First-principles data

When SrCuZn (space group No. 12) is calculated with DFT (r2SCAN), the mean Bader atomic volume of strontium is 21.0 Å3, the mean Bader atomic volume of copper is 22.3 Å3 and the mean Bader atomic volume of zinc is 24.6 Å3.
When ordered LiMg₀.₅Hg₁.₅ (space group No. 123) is calculated with DFT (r2SCAN), the mean Bader atomic volume of lithium is 3.6 Å3, the mean Bader atomic volume of magnesium is 6.9 Å3 and the mean Bader atomic volume of mercury is 32.8 Å3.